Simulation summary

| crystal | space group | system | method | remark | result |
|---|---|---|---|---|---|
| W7Ge | #200 | - | DFT-r2SCAN | - | density of states within about 0.2 eV of the Fermi level 0.446 states/eV per atom |
| Ga2AlPSb2 | I-4m2 | - | DFT-HSE06 | - | density of states within about 0.2 eV of the Fermi level 0.345 states/eV per atom |
| InTe | Fm-3m | -3% uniaxial strain along [111] | DFT-PBEsol | - | density of states within about 0.2 eV of the Fermi level 0.457 states/eV per atom; mean Fermi velocity 10.08 10⁵ m/s; energy relative to the unstrained cell 3.184 meV/atom; uniaxial stress, positive in tension -1.109 GPa |
| SbRh3 | #221 | - | DFT (LDA) | - | density of states within about 0.2 eV of the Fermi level 0.620 states/eV per atom; mean Fermi velocity 3.171 10⁵ m/s |
| Ge3S3SeTe2 | P31m | on the lattice of Hf3S3SeTe2 | rev-vdW-DF2 | - | density of states within about 0.2 eV of the Fermi level 0.655 states/eV per atom |
| Ti4GaSi | I422 | - | BEEF-vdW | - | density of states within about 0.2 eV of the Fermi level 0.925 states/eV per atom |
| La2AgIn3 | P3m1 | at 6 GPa | HISS | - | density of states within about 0.2 eV of the Fermi level 0.124 states/eV per atom |
| TiCu4Al3 | #139 | - | DFT-r2SCAN | - | density of states within about 0.2 eV of the Fermi level 0.511 states/eV per atom |
| CuAl7 | #65 | - | DFT (LDA) | - | density of states within about 0.2 eV of the Fermi level 0.343 states/eV per atom |
| Zr2PtH2 | #139 | - | HISS | - | density of states within about 0.2 eV of the Fermi level 0.528 states/eV per atom |
| CsRbHgF6 | #156 | - | DFT (LDA) | doubtful: the average over energy may be far from the value at the Fermi level itself, and can even change the other way | density of states within about 0.2 eV of the Fermi level 1.058 states/eV per atom |
| Ta3Ru | #223 | - | r²SCAN+SOC | - | density of states within about 0.2 eV of the Fermi level 0.582 states/eV per atom; energy relative to the P4/mmm structure 19.45 meV/atom |
| MnAlH6 | #148 | - | DFT-r2SCAN | doubtful: it relaxed to a cell whose proportions differ from the given one's by over 8% | density of states within about 0.2 eV of the Fermi level 0.080 states/eV per atom; spin polarisation near the Fermi level 100 %; shear modulus (Hill average) 28.22 GPa; Young's modulus (Hill average) 58.38 GPa; elastic constant C11 51.35 GPa; elastic constant C12 -15.37 GPa |
| La4GaPS2 | #10 | on the lattice of Y4GaPS2 | r²SCAN+SOC | - | density of states within about 0.2 eV of the Fermi level 0.339 states/eV per atom |
| ordered Sn0.3Si0.7 | #119 | -1.5% biaxial strain in the (001) plane, other dimensions held | DFT-HSE06 | - | density of states within about 0.2 eV of the Fermi level 0.077 states/eV per atom; energy relative to the unstrained cell 6.244 meV/atom; mean in-plane stress, positive in tension -2.838 GPa |
| TiIrPt | #194 | - | WC+SOC | - | density of states within about 0.2 eV of the Fermi level 0.641 states/eV per atom |